DFT results

- gaseous dicobalt hexacarbonyl tert-butylacetylene (CCTBA), C atom (bonded to 4 C), isolated gas-phase molecule: r2SCAN ΔSCF on r2SCAN+rVV10 geometries C 1s binding energy (referenced to the vacuum level, calibrated to one measured line) 291.19 eV, XPS chemical shift of C 1s vs. C bonded to 4 H in CH4(g) 0.35 eV, initial-state C 1s chemical shift referenced to C bonded to 4 H atoms in the free CH4 molecule 1.90 eV, screening term in ΔEB(C 1s) relative to C bound to 4 H in CH4(g) -1.55 eV